At the DFT (r2SCAN) level, Ag2AuF6 (space group P21/c) shows a net moment of 0.1 μB per atom.
According to r2SCAN+rVV10, Sb2CNH3F14 (space group P21/m, monoclinic) has a theoretical band gap of 5.7 eV.
According to r2SCAN shifted to the HSE06 gap, La3Y2Ga3O12 (space group Ia-3d) has an onset of direct absorption at 10 per μm of 6.69 eV, a direct absorption at 589 nm of 0.00 per μm and an efficiency of an ideal solar cell 0.5 μm thick by direct absorption of 0.0 %.
At the r2SCAN+rVV10 level, LaSe3Y2 (space group P-3m1, trigonal) shows a nearest neighbours (Y–Se) of 2.85 Å and a nearest neighbours (La–Se) of 3.03 Å.
At the DFT (r2SCAN) level, V6C2N (space group P-3m1) shows a mean Bader charge (V) of 0.92 e, a mean Bader charge (C) of -1.86 e and a mean Bader charge (N) of -1.78 e.
At the r2SCAN+U shifted to the HSE06 gap level, LaO8Sr3V2 (space group Amm2, orthorhombic) shows a refractive index at 589 nm (along a) of 1.05, a refractive index at 589 nm (along b) of 1.11 and a refractive index at 589 nm (along c) of 2.18.
At the r2SCAN+U level, SrCoWO6 (space group C2) shows an energy above hull of 130 meV/atom and a density of 5.98 g/cm³.
According to DFT (r2SCAN), AgFe2Pd8 (space group C2/m, monoclinic) has a net moment of 0.8 μB per atom.
At the DFT (r2SCAN) level, BCoMg (space group P4/nmm, tetragonal) shows an absorption of a small sphere in water (400 to 700 nm) of 21 μm²/μm³ and an absorption of a small sphere in water (700 to 1350 nm) of 4.4 μm²/μm³.
At the DFT (r2SCAN) level, AlAu3V12 (space group Pmmm, orthorhombic) shows a log moment slope with log volume of 4.36 and a hydrostatic bulk modulus of 148 GPa.
According to DFT (r2SCAN), CoPtRh4 (space group P4/mmm, tetragonal) has an interband ε2 (3 eV) of 16 and an interband ε2 (5 eV) of 4.5.
At the DFT (r2SCAN) level, AlNb14Ti (space group P4/mmm, tetragonal) shows a permittivity at 633 nm (ε1) of -10 and a permittivity at 633 nm (ε2) of 19.